oxygen vacancy in low-density amorphous InGaZnO4 (5.53 g/cm³), Fermi level at the conduction band minimum, against ½O2 / DD-PBE0 (remark: a learned potential made the glass; not checked against measurements; some of its traps are shallow in r2SCAN, and may ionise in a larger cell) / standard deviation of the formation energy over sites, charge state 0: 0.46 eV